DFT results

formula; symmetry; system; functional; remark; density of electronic states g(E) within roughly 0.2 eV on either side of the Fermi level [states/eV per atom]
Sr2MgAu; -; (110) film, about 8 Å thick (on the ordered crystal's own axes), with Cu for the outermost Au; DFT-LDA; doubtful; 0.875
Pd5CuIn4; P4/mmm; -; r2SCAN meta-GGA; -; 0.347